Calculated properties

Calculations on a Cl atom (bonded to Zr) of intact adsorbed ZrCl4 on clean amorphous InGaZnO₄ (coverage 0.86 per nm²) with HSE06 ΔSCF on r2SCAN+rVV10 geometries (remark: its lab check passed, but had no case like this; one small patch, and a learned potential made the glass) yield a BE(Cl 2p3/2) relative to E_vac of the surface prior to adsorption (single-line experimental calibration) of 204.29 eV.
With r²SCAN, we obtain for a substitutional Cu impurity at the Ga site (Cu_Ga) in GaN (in its lowest form at each charge) (remark: not checked against measurements) a relaxation volume in charge state +1 with the Fermi level at the valence band maximum of 0.3 Å³, a trace of the relaxation volume tensor for q = +1, E_F at the CBM of 6.0 Å³, a dE_f/dε_∥ ((001) biaxial strain, tension positive, charge state +1, E_F = E_VBM) of -30 meV/% and a slope of defect formation energy vs. tensile strain, uniaxial stress along [100], charge +1, Fermi level at the valence band edge of -10 meV/%.